{"compound": "reduced-density amorphous InGaZnO4 (ρ = 5.24 g cm⁻³)", "system": "O atom (neighbours Ga at 1.79 Å (which has 4 O), Ga at 1.82 Å (3 O), Zn at 1.96 Å (4 O); 2.84 Å from the defect) at an O vacancy (charge +1; the missing O was bonded to 1 Ga and 2 Zn; nearest metals Ga at 1.9 Å, Zn at 2.3 Å, Zn at 2.3 Å, Zn at 3.1 Å and In at 3.7 Å)", "method": "HSE06 on r2SCAN geometries", "remark": "a learned potential made the glass; this form is never the stable one in HSE06", "s-like net spin within the atom's PAW radius [electrons]": 0.008, "n_p↑ − n_p↓ within the atomic PAW sphere [electrons]": 0.047}